First-principles data

| Crystal | Symmetry | Functional | States at the Fermi level [per eV per atom] |
|---|---|---|---|
| Zr2BS | R-3m | r2SCAN | 0.31 |
| La2Pd3Zn4Ga | P-4m2 | r2SCAN | 0.53 |